Computed values

Q: What does DFT-PBEsol give for ordered In2.5Ga0.5Te4 [I-4]?
A: The volume is 31.7 A^3/atom.

Task: estimate the SevenNet-0 (machine-learned potential) result for PtNiFe2 [P4/mmm].
Answer: minimum optical phonon frequency ω_min at the Γ point (imaginary modes negative) 60.55 cm^-1

Task: estimate the r2SCAN+rVV10 result for TiMoSe2Te2 [P3m1] (pressure: 1.5 GPa).
Answer: a-axis length 3.517 Å, cell parameter along the c axis 12.93 Å, theoretical density 6.680 g/cm^3, mean nearest-neighbour distance 2.603 Å and average Mo-site bond length (6 nearest neighbors) 2.650 Å

Task: estimate the MACE-MPA-0 (machine-learned potential) result for Al5NiAgBa [C2].
Answer: volume 19.6 A^3/atom